We ran r2SCAN+rVV10 on CsRb2TcCl8 [P2/m] and found that its nearest neighbours (Tc–Cl) is 2.36 Å, its nearest neighbours (Cl–Cl) is 2.66 Å, its nearest neighbours (Rb–Cl) is 3.17 Å and its nearest neighbours (Cs–Cl) is 3.68 Å. When NaPdO(AsO4) [C2/c, #15] is calculated with DFT-r2SCAN, the nearest neighbours (As–O) is 1.70 Å, the nearest neighbours (Pd–O) is 1.95 Å and the nearest neighbours (Na–O) is 2.21 Å. We ran r2SCAN+rVV10 on AgPbBiBr6 [P-31c, #163] and found that its nearest neighbours (Ag–Br) is 2.84 Å, its nearest neighbours (Bi–Br) is 2.87 Å and its nearest neighbours (Pb–Br) is 3.02 Å. When Sc3TeSe2 [Immm, #71] is calculated with DFT-r2SCAN, the nearest neighbours (Sc–Se) is 2.68 Å and the nearest neighbours (Sc–Te) is 2.81 Å. We ran DFT-r2SCAN on SrRh2Zn2 [I4/mmm, #139] and found that its nearest neighbours (Rh–Zn) is 2.50 Å and its nearest neighbours (Sr–Zn) is 3.23 Å. We ran r2SCAN+rVV10 on C17H11Br2NO2 [P-1, #2] and found that its nearest neighbours (C–H) is 1.08 Å, its nearest neighbours (C–O) is 1.22 Å, its nearest neighbours (C–C) is 1.36 Å, its nearest neighbours (C–N) is 1.37 Å and its nearest neighbours (C–Br) is 1.88 Å. When Y4Pd3Si [Pmm2] is calculated with DFT-r2SCAN, the nearest neighbours (Pd–Si) is 2.69 Å, the nearest neighbours (Pd–Pd) is 2.80 Å and the nearest neighbours (Y–Pd) is 2.96 Å. We ran DFT-r2SCAN on Sm-type yttrium [R-3m, #166] and found that its nearest neighbours (Y–Y) is 3.59 Å. We ran r2SCAN+rVV10 on In4AsSe3 [I4/mmm] and found that its nearest neighbours (In–As) is 2.82 Å and its nearest neighbours (In–Se) is 2.88 Å. When Zr6FeCu [I4/mmm] is calculated with DFT-r2SCAN, the nearest neighbours (Zr–Cu) is 2.81 Å, the nearest neighbours (Zr–Fe) is 2.81 Å and the nearest neighbours (Zr–Zr) is 3.14 Å. When wurtzite indium antimonide is calculated with r2SCAN+rVV10, the nearest neighbours (In–Sb) is 2.82 Å. We ran r2SCAN+rVV10 on Cs4HfTe4 [I-42m, #121] and found that its nearest neighbours (Hf–Te) is 2.72 Å and its nearest neighbours (Cs–Te) is 3.85 Å. When ZnNiTcO4 [P1, #1] is calculated with r2SCAN+U, the nearest neighbours (Ni–O) is 1.91 Å, the nearest neighbours (Zn–O) is 1.96 Å and the nearest neighbours (Tc–O) is 1.98 Å. When YSc2Ni9 [R-3m] is calculated with DFT-r2SCAN, the nearest neighbours (Ni–Ni) is 2.39 Å, the nearest neighbours (Sc–Ni) is 2.76 Å and the nearest neighbours (Y–Ni) is 2.79 Å. When FrNa2TaSe4 [I-42m, #121] is calculated with r2SCAN+rVV10, the nearest neighbours (Ta–Se) is 2.40 Å, the nearest neighbours (Na–Se) is 2.92 Å and the nearest neighbours (Fr–Se) is 3.66 Å. We ran r2SCAN+U on bandylite (Cu[B(OH)4]Cl) and found that its nearest neighbours (H–O) is 0.97 Å, its nearest neighbours (B–O) is 1.47 Å, its nearest neighbours (Cu–O) is 1.96 Å and its nearest neighbours (H–Cl) is 2.26 Å. When K2CuUCl8 [P2/m, #10] is calculated with r2SCAN+U, the nearest neighbours (Cu–Cl) is 2.12 Å, the nearest neighbours (U–Cl) is 2.55 Å and the nearest neighbours (K–Cl) is 3.07 Å. We ran DFT-r2SCAN on Mg2Pt3Ge2 [R3m] and found that its nearest neighbours (Mg–Pt) is 2.59 Å and its nearest neighbours (Pt–Ge) is 2.62 Å. When CsLiPaSe3 [Cmcm, #63] is calculated with r2SCAN+rVV10, the nearest neighbours (Li–Se) is 2.53 Å, the nearest neighbours (Pa–Se) is 2.87 Å and the nearest neighbours (Cs–Se) is 3.62 Å. We ran DFT-r2SCAN on LaCoSn3 [I4mm, #107] and found that its nearest neighbours (Co–Sn) is 2.43 Å and its nearest neighbours (La–Sn) is 3.37 Å. When ZnSbF7 [Imma] is calculated with DFT-r2SCAN, the nearest neighbours (Sb–F) is 1.86 Å and the nearest neighbours (Zn–F) is 1.88 Å. When Ca6P2NS [P21/c] is calculated with DFT-r2SCAN, the nearest neighbours (Ca–N) is 2.41 Å, the nearest neighbours (Ca–S) is 2.73 Å and the nearest neighbours (Ca–P) is 2.88 Å. When YRhZnGe2 [I-4m2] is calculated with DFT-r2SCAN, the nearest neighbours (Ge–Ge) is 2.46 Å, the nearest neighbours (Rh–Ge) is 2.49 Å, the nearest neighbours (Zn–Ge) is 2.49 Å and the nearest neighbours (Y–Ge) is 3.10 Å. We ran r2SCAN+rVV10 on Cu2MoSe4 [I-42m, #121] and found that its nearest neighbours (Mo–Se) is 2.36 Å and its nearest neighbours (Cu–Se) is 2.40 Å. When NaPa2Cl11 [Ibam, #72] is calculated with r2SCAN+rVV10, the nearest neighbours (Pa–Cl) is 2.50 Å and the nearest neighbours (Na–Cl) is 2.80 Å. We ran r2SCAN+rVV10 on La2IBr5 [Pm] and found that its nearest neighbours (La–Br) is 3.07 Å and its nearest neighbours (La–I) is 3.30 Å. We ran r2SCAN+rVV10 on Tl2SnCl2F2 [I4/mmm, #139] and found that its nearest neighbours (Sn–F) is 2.30 Å, its nearest neighbours (Sn–Cl) is 2.89 Å and its nearest neighbours (Tl–Cl) is 3.03 Å. When AuHfN [R-3m, #166] is calculated with DFT-r2SCAN, the nearest neighbours (Hf–N) is 2.09 Å and the nearest neighbours (Au–Au) is 2.89 Å. We ran r2SCAN+U+rVV10 on V(C4O4)(OH)·3H2O [P-1, #2] and found that its nearest neighbours (H–O) is 0.98 Å, its nearest neighbours (C–O) is 1.24 Å and its nearest neighbours (V–O) is 1.98 Å. We ran r2SCAN+rVV10 on Pb3Bi2Te2Se4 [R-3m] and found that its nearest neighbours (Bi–Te) is 3.04 Å and its nearest neighbours (Pb–Se) is 3.06 Å. We ran DFT-r2SCAN on Mg3Rh2Pt [Cmmm, #65] and found that its nearest neighbours (Mg–Rh) is 2.67 Å and its nearest neighbours (Mg–Pt) is 2.69 Å. We ran DFT-r2SCAN on Ba3PdIn3 [C2/m] and found that its nearest neighbours (Pd–In) is 2.78 Å, its nearest neighbours (In–In) is 3.18 Å, its nearest neighbours (Ba–Pd) is 3.42 Å and its nearest neighbours (Ba–In) is 3.55 Å.